Rh (metallic rhodium) in Fm-3m, (111)[-1-12] shear loading, all other σ_ij = 0 | r2SCAN | lowest phonon frequency (over a small supercell's wavevectors without the translations, negative if imaginary, at 17.5% shear strain) 0.19 THz
LiNbO3 in R3c, LiNbO3-type structure, in uniaxial strain normal to (10-10), lateral lattice held | r2SCAN | lowest phonon frequency (over a small supercell's wavevectors without the translations, negative if imaginary, at 7.5% tensile strain) 2.82 THz
SiO2 (silicon(IV) oxide) in P3_121, alpha-quartz lattice, isotropic in-plane tensile strain on (11-20), stress-free in the perpendicular direction | r2SCAN | lowest phonon frequency (over a small supercell's wavevectors without the translations, negative if imaginary, at 14% biaxial strain) 2.21 THz | lowest phonon frequency (over a small supercell's wavevectors without the translations, negative if imaginary, at 22% biaxial strain) 2.88 THz | lowest phonon frequency (over a small supercell's wavevectors without the translations, negative if imaginary, at 24% biaxial strain) 2.97 THz
WSi2 (tungsten silicide) in I4/mmm, C11b structure, [001] tension at a constant hydrostatic pressure of 4 GPa, other stress components relaxed, stress and strain relative to the hydrostatic state | r2SCAN (remark: past the first instability in r2SCAN) | lowest phonon frequency (over a small supercell's wavevectors without the translations, negative if imaginary, at 10% tensile strain) -1.09 THz | lowest phonon frequency (over a small supercell's wavevectors without the translations, negative if imaginary, at 15% tensile strain) -3.40 THz
CoSi2 in Fm-3m, fluorite-type structure, under a constant hydrostatic pressure of 4 GPa, in tension along [100], other stresses relaxed, stress and strain counted from the hydrostatic state | r2SCAN (remark: run without spin, though a magnetic state lies lower at the highest stress; past the first instability in r2SCAN) | lowest phonon frequency (over a small supercell's wavevectors without the translations, negative if imaginary, at 15% tensile strain) -1.56 THz | lowest phonon frequency (over a small supercell's wavevectors without the translations, negative if imaginary, at 17.5% tensile strain) -2.03 THz | lowest phonon frequency (over a small supercell's wavevectors without the translations, negative if imaginary, at 20% tensile strain) -2.27 THz | lowest phonon frequency (over a small supercell's wavevectors without the translations, negative if imaginary, at 32.5% tensile strain) -2.32 THz | lowest phonon frequency (over a small supercell's wavevectors without the translations, negative if imaginary, at 50% tensile strain) -5.59 THz
NiSi in Pnma, MnP-type structure, axes b < a < c, in shear on (001) along [010], other stresses relaxed | r2SCAN | lowest phonon frequency (over a small supercell's wavevectors without the translations, negative if imaginary, at 8.8% shear strain) 3.58 THz
Ir (iridium) in Fm-3m, (111)[11-2] shear loading, all other σ_ij = 0 | r2SCAN (remark: past the first instability in r2SCAN) | lowest phonon frequency (over a small supercell's wavevectors without the translations, negative if imaginary, at 12.2% shear strain) -1.36 THz
Si (elemental silicon) in Fd-3m, [111] tensile test at a constant confining pressure of 8 GPa, other stresses relaxed, stress and strain measured from the hydrostatically compressed state | r2SCAN | lowest phonon frequency (over a small supercell's wavevectors without the translations, negative if imaginary, at 17.5% tensile strain) 3.86 THz
SiC in P63mc, 4H polytype, in compression along [0001], other stresses relaxed | r2SCAN (remark: past the first instability in r2SCAN) | lowest phonon frequency (over a small supercell's wavevectors without the translations, negative if imaginary, at 24% compressive strain) 2.83 THz
Al (aluminium) in Fm-3m, under [111] uniaxial tensile stress | r2SCAN | lowest phonon frequency (over a small supercell's wavevectors without the translations, negative if imaginary, at 12.5% tensile strain) 2.22 THz | lowest phonon frequency (over a small supercell's wavevectors without the translations, negative if imaginary, at 15% tensile strain) 1.36 THz
InP (indium monophosphide) in F-43m, uniaxial strain ε_zz, z ⊥ (110), ε_xx = ε_yy = ε_xy = 0 | r2SCAN | lowest phonon frequency (over a small supercell's wavevectors without the translations, negative if imaginary, at 21% tensile strain) 1.01 THz
Ta (elemental tantalum) in Im-3m, relaxed shear on the (112) plane in the [-1-11] direction at a fixed hydrostatic pressure of −2 GPa, stress and strain measured from equilibrium at that pressure | r2SCAN (remark: past the first instability in r2SCAN) | lowest phonon frequency (over a small supercell's wavevectors without the translations, negative if imaginary, at 17.5% shear strain) -0.74 THz
TiSi2 (titanium disilicide) in Fddd, C54 phase, b < a < c, uniaxial tension along [011], all other stress components relaxed | r2SCAN (remark: past the first instability in r2SCAN) | lowest phonon frequency (over a small supercell's wavevectors without the translations, negative if imaginary, at 12.5% tensile strain) 1.92 THz | lowest phonon frequency (over a small supercell's wavevectors without the translations, negative if imaginary, at 15% tensile strain) -1.77 THz
GaP (gallium monophosphide) in F-43m, under [100] uniaxial tensile stress | r2SCAN | lowest phonon frequency (over a small supercell's wavevectors without the translations, negative if imaginary, at 30% tensile strain) 2.05 THz
TiN (titanium(III) nitride) in Fm-3m, under [100] uniaxial tensile stress | r2SCAN (remark: past the first instability in r2SCAN) | lowest phonon frequency (over a small supercell's wavevectors without the translations, negative if imaginary, at 10% tensile strain) -2.69 THz | lowest phonon frequency (over a small supercell's wavevectors without the translations, negative if imaginary, at 12.5% tensile strain) -6.32 THz
Nb (columbium) in Im-3m, under [110] uniaxial tensile stress | r2SCAN (remark: the structure may change to another form before the highest stress; past the first instability in r2SCAN) | lowest phonon frequency (over a small supercell's wavevectors without the translations, negative if imaginary, at 15% tensile strain) 2.00 THz | lowest phonon frequency (over a small supercell's wavevectors without the translations, negative if imaginary, at 17.5% tensile strain) 1.84 THz | lowest phonon frequency (over a small supercell's wavevectors without the translations, negative if imaginary, at 30% tensile strain) 0.45 THz